Computed values

Q: What does RPBE give for B_i diffusion in hexagonal Co (P63/mmc) (FM state, at the energy maximum along the 3D migration path, B 3-fold coordinated to Co)?
A: The Bader charge of B is 0.03 e, the Bader volume of B is 6.6 Å³, the magnetic moment of B is 0.11 μB and the change in total magnetic moment from the perfect crystal is -2.1 μB.

Q: What does r2SCAN + Boltzmann transport with a constant mean free path give for tetragonal Mo5Si3 (geometry optimized at the r²SCAN level) (remark: this method missed its lab check; the bands' parts of the mean Hall coefficient nearly cancel, so unequal scattering could change even its sign)?
A: The apparent carrier density from the size of the mean Hall coefficient at 295 K is 4.00 ×10²² cm⁻³ and the Hall mobility at 295 K per nm of mean free path is 0.978 cm²/(V s).